DFT results

When a Si-centred dangling bond with O₂Si back-bonds near the interface of SiO2 grown on Si(110) (1.4 Å into the amorphous SiO2 from interface 1, total charge 0, reaction: among the atoms of Si• + H2S, a step that breaks S-H and forms Si-H) is calculated with HSE (remark: one path at one site in one model; a more direct path may be much lower; the reactants have a lower arrangement; not checked against measurements), the forward reaction barrier is 0.21 eV.

When a Ga dangling bond (backed by three As) near the interface of Al2O3 on In0.5Ga0.5As(110) (1.2 Å into the In0.5Ga0.5As from interface 1, the upper (110) face of In0.5Ga0.5As against Al2O3, total charge 0, reaction: Ga• + NH3 → Ga-NH2 + H) is calculated with LC-ωPBE (remark: one path at one site in one model; the dangling bond's spin starts on another atom; the released atom ends up bonded, not free; not checked against measurements), the forward reaction barrier is 1.30 eV, the barrier height for the reverse reaction is 1.89 eV and the energy of reaction (final minus initial state) is -0.60 eV.

When near-interfacial V_O in an amorphous Hf0.5Zr0.5O2/SiO2 bilayer, both layers amorphous (2.7 Å into the amorphous Hf0.5Zr0.5O2 from interface 1, total charge +1, reaction: H in the O vacancy → the vacancy + H on a nearby anion) is calculated with HSE (remark: one path at one site in one model; not checked against measurements), the forward reaction barrier is 3.01 eV, the barrier height for the reverse reaction is 0.27 eV and the energy of reaction (final minus initial state) is 2.74 eV.

We ran HSE on V_O near the SiO2/4H-SiC interface, polar (0001) and (000-1) faces (5.6 Å into the amorphous SiO2 from interface 2, the C face, (000-1), of 4H-SiC against SiO2, total charge 0, reaction: Si-Si + H2O → Si-OH + H-Si) (remark: one path at one site in one model; an end point may not be fully relaxed; not checked against measurements) and found that its forward reaction barrier is 1.91 eV, its barrier height for the reverse reaction is 3.08 eV and its energy of reaction (final minus initial state) is -1.17 eV.